Simulation summary

Task: estimate the r2SCAN+rVV10 result for a 0°-aligned MoS2 bilayer undergoing interlayer slip from AbA-BcB to AbA-CaC stacking (biaxially strained by +2%, stacking written from the bottom layer up, anion sites capitalized) (remark: not checked against measurements).
Answer: interlayer shear strength 468 MPa, C11 component of the monolayer's 2D stiffness tensor 125.4 N/m and C12 component of the monolayer's 2D stiffness tensor 31.9 N/m

Q: What does DFT-LDA give for an antiparallel bilayer of GaSe-type AlTe on InSe sliding from AbbA BaaB to AbbA CbbC stacking (stacking notation starts at the bottom, capitals mark anions, common in-plane lattice imposed on the layers) (remark: not checked against measurements)?
A: The peak interlayer shear stress (out of AbbA CbbC stacking) is 361 MPa.

Q: What does DFT-LDA give for a bilayer of H-MoSTe (Te-Mo-S from the bottom) on WSe2 sliding from AbA BcB to AbA CaC stacking (stacking notation starts at the bottom, capitals mark anions, common in-plane lattice imposed on the layers) (remark: not checked against measurements)?
A: The peak shear stress τ_peak for interlayer slip from AbA CaC stacking is 602 MPa.

Task: estimate the DFT-LDA result for a bilayer of MoSSe (S-Mo-Se from the bottom) on MoSe2 sliding from AbA BaB to AbA CbC stacking (sites lettered from the bottom, anions in capitals, strained to a common lattice) (remark: not checked against measurements).
Answer: peak shear stress τ_peak for interlayer slip from AbA BaB stacking 742 MPa